First-principles data

r2SCAN gives CsRbNa4AsP [C2] an alloy formation enthalpy from the Pmm2 parent compounds CsRbNa4As2 and CsRbNa4P2 of 0.256 meV/atom.